- ordered Zr0.5Ti0.5MnCoGa [P-4m2], 1 + 1 superlattice: DFT-r2SCAN density of states N(E) averaged over approximately EF ± 0.4 eV 0.754 states/eV per atom, DOS spin polarization near EF -33.32 %, largest atomic spin magnetic moment 3.453 μB
- Mo3Ta [P4/mmm]: DFT (LDA) density of states N(E) averaged over approximately EF ± 0.4 eV 0.526 states/eV per atom
- ordered Hf0.5Zr0.5N [P6_3/mmc]: DFT-r2SCAN density of states N(E) averaged over approximately EF ± 0.4 eV 0.104 states/eV per atom
- Hf2Al [Cmcm]: LDA+SOC density of states N(E) averaged over approximately EF ± 0.4 eV 0.855 states/eV per atom
- ordered In0.5Ga1.5NAs [P-4m2]: DFT-r2SCAN density of states N(E) averaged over approximately EF ± 0.4 eV 0.071 states/eV per atom
- Al2GaInN3P [R3m], 1 + 1 superlattice: DFT-r2SCAN density of states N(E) averaged over approximately EF ± 0.4 eV 0.116 states/eV per atom
- ZrS [P63/mmc]: DFT-PBEsol density of states N(E) averaged over approximately EF ± 0.4 eV 0.380 states/eV per atom
- GaPuSn [P6/mmm], 1 + 1 superlattice: vdW-DF-cx density of states N(E) averaged over approximately EF ± 0.4 eV 1.845 states/eV per atom, DOS spin polarization near EF 72.11 %, largest atomic spin magnetic moment 5.316 μB
- Ni2Rh4TaW [Amm2], 3 + 3 superlattice: DFT-HSE06 density of states N(E) averaged over approximately EF ± 0.4 eV 0.443 states/eV per atom
- Ir3Rh3Sn2 [R-3m], 1 + 1 superlattice: LAK density of states N(E) averaged over approximately EF ± 0.4 eV 0.938 states/eV per atom
- HfFeIr2Co2Ga2 [P-4m2]: HSEsol density of states N(E) averaged over approximately EF ± 0.4 eV 0.193 states/eV per atom, DOS spin polarization near EF 91.16 %, largest atomic spin magnetic moment 3.351 μB
- ordered HfZrCSe0.5S0.5 [P3m1], 2 + 2 superlattice: DFT-PBEsol density of states N(E) averaged over approximately EF ± 0.4 eV 0.199 states/eV per atom
- A15 Nb3Sn [Pm-3n]: DFT-PBEsol density of states N(E) averaged over approximately EF ± 0.4 eV 1.184 states/eV per atom
- Au2LuMgZn2 [P-3m1]: DFT-PBEsol density of states N(E) averaged over approximately EF ± 0.4 eV 0.416 states/eV per atom
- CaLaSeTe [P4/mmm], 1 + 1 superlattice: DFT-HSE06 density of states N(E) averaged over approximately EF ± 0.4 eV 0.306 states/eV per atom
- NTa [P6_3/mmc]: DFT-r2SCAN density of states N(E) averaged over approximately EF ± 0.4 eV 0.161 states/eV per atom